Simulation summary

compound	symmetry	case	method	remark	result
ordered Cd0.25Zn0.75Se0.75Te0.25	No. 25	uniaxial strain ε = +1.2% along [010]	HSE06	-	computed electronic band gap 1.75 eV
Nb6RhPt	No. 200	-	LDA	-	longitudinal sound velocity vl (polycrystalline) 5.726 km s⁻¹; aggregate shear-wave velocity VS 2.894 km s⁻¹; elastic Debye temperature θD 379.9 K
La2GaNiB2N2	P-4m2	-	SevenNet-0 (machine-learned potential)	-	Voigt–Reuss–Hill shear modulus 55.70 GPa; Young's modulus E in the Hill approximation 149.8 GPa; c11 214.7 GPa; c12 137.2 GPa; c13 121.7 GPa; c33 259.7 GPa
AlB2-type tungsten diboride	No. 191	-	N12	-	average DOS within approximately ±0.4 eV of the Fermi level 0.454 states/eV per atom
Sr2ZnO2Br2	No. 12	under biaxial strain of +0.5% in the (100) plane	r2SCAN+D3(BJ)-ATM	-	mean electronic dielectric constant ε∞ 3.487; n∞ (orientational average) 1.867
VTaNbIr	No. 216	-	r2SCAN	-	cell volume per atom 15.6 Å³/atom
KRbAl2S4	Pm	-	PBEsol	-	lowest zone-center optical phonon frequency (negative if imaginary) 28.73 cm^-1; mean electronic dielectric constant ε∞ 3.259; n∞ (orientational average) 1.805
InGa3Al4P8	R3m	-	MACE-MPA-0 (machine-learned potential)	without LO-TO splitting	highest-frequency Γ mode without LO–TO splitting 446 cm^-1
ordered In0.25Al0.75As	No. 121	-	vdW-DF3-opt2	-	cell volume per atom 24.5 Å³/atom
RbGeSbBr6	No. 149	+2% axial strain along [0001] at fixed cross-section	MS-B86bl	-	computed electronic band gap 2.83 eV
Mg2YAg	No. 216	-	MS0	-	formation energy per atom -0.24 eV/atom
TiFe2Co2Au	Imm2	+1% biaxial strain in the (001) plane	CHGNet 0.3.0 (machine-learned potential)	-	cell volume per atom 13.0 Å³/atom
V2CrMo2	No. 107	-	MACE-MPA-0 (machine-learned potential)	-	highest phonon frequency at q = 0 for the cell used in the calculation 309.8 cm^-1; enthalpy of mixing ΔH_mix from the I4/mmm end members V2Cr3 and V2Mo3 28.80 meV/atom
V4AgCuC2	No. 187	-	PBEsol	-	c33 287.5 GPa; c44 55.44 GPa; Poisson's ratio (Voigt–Reuss–Hill average) 0.311; longitudinal sound velocity vl (polycrystalline) 6.383 km s⁻¹; aggregate shear-wave velocity VS 3.345 km s⁻¹; elastic Debye temperature θD 491.2 K
In4NP3	P-4m2	-	HSE06	-	computed minimum direct band gap 0.600 eV
spinel cadmium gallium oxide	-	-	AM05	-	lowest zone-center optical phonon frequency (negative if imaginary) 129.7 cm^-1